Calculated properties

Crystal	Method	Hole effective mass (harmonic mean over directions) [mₑ]
LiNbO3-type magnesium metasilicate	rMS-RPBEl	1.830